Calculations on Al2ReO6 (space group P-31m) with r²SCAN yield a net magnetization of 0.1 μB/atom.
With r²SCAN+rVV10, we obtain for tetragonal TiOF₂ (titanium oxyfluoride) (space group P4/mbm) a net magnetization of 0.0 μB/atom.
With r²SCAN, we obtain for Rb2NaCrF6 (space group Fm-3m) a net magnetization of 0.3 μB/atom.
Calculations on triclinic I1 S8 (space group P-1) with r²SCAN+D4 yield a net magnetization of 0.0 μB/atom.
With r²SCAN+rVV10, we obtain for hexagonal Rb₂Te (rubidium telluride) (space group P6₂22) a net magnetization of 0.0 μB/atom.
Calculations on Cs3CrO4 (space group Pnma) with r²SCAN+U (remark: the magnetic order is undecided) yield a net magnetization of 0.1 μB/atom.
With r²SCAN+rVV10, we obtain for rhombohedral As1 Cs1 Se3 Sn1 (space group R3m) a net magnetization of 0.0 μB/atom.
Calculations on tetragonal Ho2 Pb1 Pd2 (space group P4/mbm) with r²SCAN (remark: 4f moments left out) yield a net magnetization of 0.0 μB/atom.
Calculations on orthorhombic Cu1 Mn2 N1 P2 Sr2 (space group Immm) with r²SCAN yield a net magnetization of 0.0 μB/atom.
Calculations on tetragonal ThOSe (thorium oxyselenide) (space group P4/nmm) with r²SCAN+rVV10 yield a net magnetization of 0.0 μB/atom.
With GGA-PBE, we obtain for ScMn6Ga2Ge4 (space group P6/mmm) a net magnetization of 0.8 μB/atom.
Calculations on CsNaS (space group Pnma) with HSE yield a net magnetization of 0.0 μB/atom.
With r²SCAN, we obtain for cubic Cs₂AgBiI₆ (cesium silver bismuth iodide) (space group Fm-3m) a net magnetization of 0.0 μB/atom.
With GGA-PBE, we obtain for cubic Ac2 Cd1 Te4 (space group Fd-3m) a net magnetization of 0.0 μB/atom.
Calculations on monoclinic Cu2 Nb3 S6 (space group Cm) with GGA-PBE yield a net magnetization of 0.0 μB/atom.
Calculations on orthorhombic PbBrCl (lead bromochloride) (space group Pnma) with r²SCAN+rVV10 yield a net magnetization of 0.0 μB/atom.
With r²SCAN, we obtain for NaLiCa2F6 (space group Cmc21) a net magnetization of 0.0 μB/atom.
With r²SCAN+U, we obtain for monoclinic Cd1 Ni1 O6 Tc2 (space group Pc) a net magnetization of 0.0 μB/atom.
With r²SCAN, we obtain for InSb (space group P4/nmm) a net magnetization of 0.0 μB/atom.
Calculations on rhombohedral B2 Ca3 Ni6 (space group R-3m) with GGA-PBE yield a net magnetization of 0.0 μB/atom.
Calculations on tetragonal Co8 Cu3 Ni3 (space group P4/mmm) with r²SCAN (remark: the magnetic order is undecided) yield a net magnetization of 1.2 μB/atom.
Calculations on monoclinic Be1 Mg2 N2 (space group P2₁/c) with r²SCAN yield a net magnetization of 0.0 μB/atom.
Calculations on tetragonal Ca3 Ir1 (space group P4₂/mnm) with r²SCAN yield a net magnetization of 0.0 μB/atom.
Calculations on In5PbBi4 (space group I-4) with r²SCAN yield a net magnetization of 0.0 μB/atom.